r2SCAN meta-GGA gives Al-site Ta at the [001] symmetric tilt Σ5 (210) boundary in the L1₂ intermetallic Al3Sc (substituting on the most compressed Al site, one solute atom per 1.12 nm²) (remark: not checked against measurements) a solute segregation energy, referenced to a substitutional site in bulk Al3Sc (negative values favour segregation) of -0.50 eV.